Pd2Al3 (P-3m1), D513 structure, in shear on (10-11) along [-12-10], other stresses relaxed
functional: DFT (r2SCAN)
remark: the indices depend on the axes' setting, which may be turned 180° about c from the usual one; past the first instability in r2SCAN
d(Pd–Al) of the most stretched bond at shear strain γ = 24.5%: 2.899 Å
d(Pd–Al) of the most stretched bond at shear strain γ = 25.7%: 2.925 Å
d(Pd–Al) of the most stretched bond at shear strain γ = 28%: 2.974 Å
d(Pd–Al) of the most stretched bond at shear strain γ = 31.5%: 3.053 Å